r2SCAN+rVV10 with HSE06 band edges predicts that the F-43m BAs(110)/Pn-3m Cu2O(110) interface has a valence offset (film less substrate) of 0.337 eV and a conduction offset (film less substrate) of 0.140 eV.